Simulation summary

Task: estimate the DFT (r2SCAN) result for IrGa4Al [I4/mcm] (remark: doubtful: the average over energy may be far from the value at the Fermi level itself, and can even change the other way).
Answer: N(E) within ~0.4 eV of E_F 0.339 states/eV per atom

Task: estimate the HISS result for Sr2AuCuP2 [P-6m2] (remark: doubtful).
Answer: computed band gap 0.48 eV

Task: estimate the GW (G0W0@r²SCAN) result for MnS6F2 [C2/m] (spins alternating (110) planes).
Answer: computed band gap 3.12 eV

Q: What does rev-vdW-DF2 give for Ru5CoAl6 [Cmmm]?
A: The N(E) within ~0.4 eV of E_F is 0.732 states/eV per atom.